With r2SCAN meta-GGA, we obtain for GaYO3 in P6_3/mmc an effective mass of electrons in the (001) plane of 0.36 m₀ and an electron effective mass along the c axis of 0.43 m₀.

Calculations on Ga6LaCa2 in P6/mmm with r2SCAN meta-GGA yield an orbital-resolved DOS at E_F for Ca 3d (eV⁻¹ per Ca atom) of 0.31, an orbital-resolved DOS at E_F for La 5d (eV⁻¹ per La atom) of 0.76, an orbital-resolved DOS at E_F for La 4f (eV⁻¹ per La atom) of 0.049, an orbital-resolved DOS at E_F for Ga 4s (eV⁻¹ per Ga atom) of 0.006 and an orbital-resolved DOS at E_F for Ga 4p (eV⁻¹ per Ga atom) of 0.27.